Simulation summary

At the r2SCAN+D3(BJ)-ATM level, a neutral Hg interstitial in Zn2HgSeTe2 [No. 1] (24-atom supercell, referenced to the pure elements) shows a defect formation enthalpy ΔHf of 2.0 eV.

At the r²SCAN level, the CrW (001) surface [No. 129] (12.0-Å-thick slab) shows a calculated Eg of 0.0 eV.

At the r²SCAN level, Zn on the Al site (next to 12 Sc) in Al3Sc5 [No. 12] (1 in every 12 substituted) shows a substitution energy E_sub of 0.6 eV.

At the HSE level, Se on the P site (next to 2 Ga and 2 In) in Ga2In3P2As3 [No. 8] (1 in every 6 substituted) shows a calculated maximum gap around the Fermi energy of 0.783 eV and a calculated energy separation between the highest filled and lowest empty states of 0.000 eV.

According to PBEsol+D3(BJ), Bi4STe2Se3 [No. 8] has an electron effective mass of 0.14 m0.

At the HISS level, F substituting for N in Nb8N [P42/mnm] (1 in 4) shows an electronic density of states near the Fermi level (within about 0.4 eV) of 0.642 states/eV per atom.

At the GGA-PBEsol level, P on the Se site in HgCd2S2Se [No. 44] (1 in every 5 substituted) (remark: doubtful: the moment doesn't fit the electron count, so bands are partly filled on this k-mesh) shows a net μ_spin per cell of 0.781 Bohr magnetons and a largest local spin magnetic moment μ_spin of 0.121 Bohr magnetons.

According to HSE, Mg on the Ni site in NiCaN [No. 131] (1 in every 8 substituted) (remark: doubtful) has a net μ_spin per cell of 6.002 Bohr magnetons.

According to HISS+SOC, Ga2InScO6 [No. 44] has a calculated Eg of 5.1 eV.

At the r²SCAN level, Ca on the Sc site in wolframite-type NbScO4 [No. 13] (1 in every 4 substituted) shows a net μ_spin per cell of 1 Bohr magnetons and a largest local spin magnetic moment μ_spin of 0.104 Bohr magnetons.

According to r2SCAN+SOC, the Al2AgSrSi (100) surface [No. 44] (6.3-Å-thick slab) has a calculated Eg of 0.0 eV.

According to r²SCAN, the (010) surface of InGaP2 [Cm] (10.0 Å film) has an ionization energy of 5.5 eV.

At the HSE level, a neutral Au vacancy in IrAu2Zn5 [C2/m] (32-atom cell) shows an electronic density of states near the Fermi level (within about 0.4 eV) of 0.239 states/eV per atom.

At the rMS-RPBEl level, Te on the As site in In4N2AsSb [No. 25] (1 in every 4 substituted) shows an electronic density of states near the Fermi level (within about 0.4 eV) of 0.239 states/eV per atom.

According to SevenNet-l3i5 (machine-learned potential), Hf6TeS [No. 23] has an atomic volume of 21 Å³/atom.

At the HSE level, the FeHfB4 (010) surface [No. 65] (9.0-Å-thick slab) shows an electronic density of states near the Fermi level (within about 0.2 eV) of 0.124 states/eV per atom.

According to r²SCAN, the PdMoHf4 (101) surface [No. 123] (9.4-Å-thick slab) has a nearest-neighbor distance averaged over all atoms of 2.761 Å, a z_max − z_min of the slab's atomic positions of 8.257 Å and a min. internuclear distance of 2.659 Å.

At the GAM level, a neutral Ni vacancy (next to 12 Ni) in Ni7Co [No. 225] (supercell size: 32 atoms, chemical potential limit: Ni-rich) (remark: doubtful: it includes the strain energy of another functional's geometry) shows a defect formation enthalpy ΔHf of 2.0 eV.

According to r2SCAN+SOC, Hg6Cd9Te2Se13 [No. 8] (distant dopant pair) (remark: doubtful: it includes the strain energy of another functional's geometry) has a pair interaction energy E_int (negative values indicate attraction) of -0.161 eV.

According to r²SCAN, Ca3Y3AgS8 [R-3m] has a calculated maximum gap around the Fermi energy of 0.468 eV and a calculated energy separation between the highest filled and lowest empty states of 0.468 eV.

At the GGA-PBEsol level, the ZrMg2O4 (010) surface [No. 12] (8.3-Å-thick slab) shows a CBM depth below vacuum of 2.6 eV.

At the rev-vdW-DF2 level, the (110) surface of SrScCuSeTe2 [Cmcm] (11.9 Å film) shows an ionization energy of 4.7 eV.

At the GGA-PBEsol level, Sb substituting for Bi (8-fold site) in CaCuBi2 [P4/nmm] (1 in 16) shows a substitution energy E_sub of -0.1 eV.

According to DFT-LDA, S on the O site (site 1 of 7) in Fe2PbP4O14 [No. 2] (1 in every 28 substituted) (remark: not the ground state) has a net μ_spin per cell of 20 Bohr magnetons and a largest local spin magnetic moment μ_spin of 4.189 Bohr magnetons.

At the MACE-MPA-0 (machine-learned potential) level, LuH3 [No. 165] shows a formation energy from the elements of -0.7 eV/atom.

According to HSE, GaAgS2 [No. 140] has a strong-absorption edge at α = 10 × 10⁴ cm⁻¹ of 3.441 eV, a reflectivity at 589 nm of 20.92 %, a refractive index n (λ = 193 nm) of 2.595 and a 193 nm extinction coefficient of 2.119. Measurements on GaAgS2 (chalcopyrite, I-42d) find a refractive index of 2.4.

At the HISS level, the InZnNO (100) surface [No. 29] (11.7-Å-thick slab) shows a calculated Eg of 2.0 eV.

At the HSE level, SnTi3 [No. 221] shows an electronic density of states near the Fermi level (within about 0.4 eV) of 0.911 states/eV per atom.

According to SevenNet-l3i5 (machine-learned potential), neutral interstitial O in Cr3Si-type PtTa3 (supercell size: 32 atoms, chemical potential limit: Ta-rich) has a defect formation enthalpy ΔHf of -1.1 eV.

At the r2SCAN+SOC level, Ga on the Zn site in AlZn2Pd3Zr3 [No. 8] (1 in every 12 substituted) shows an electronic density of states near the Fermi level (within about 0.4 eV) of 0.606 states/eV per atom.

According to MS-PBEl, Hg5GaMg2Te8 [No. 121] (distant dopant pair) (remark: doubtful) has a net μ_spin per cell of 0.499 Bohr magnetons and a largest local spin magnetic moment μ_spin of 0.104 Bohr magnetons.

At the HSE level, Zn3RhCa3 [No. 2] shows an electronic density of states near the Fermi level (within about 0.4 eV) of 0.481 states/eV per atom.